At the HISS level, an O vacancy near the interface of amorphous ZrO2 on amorphous Al2O3 (0.9 Å into the amorphous Al2O3 from interface 1, at a site bonded to 2 Al + 1 Zr) (remark: one site in one model; a metastable level in HSE06; includes a wider rearrangement of the stack; not converged with the cell's size; the same calculation in HSE06 missed its lab check) shows a (+1/0) charge transition level above the a-ZrO2 VBM of 4.31 eV.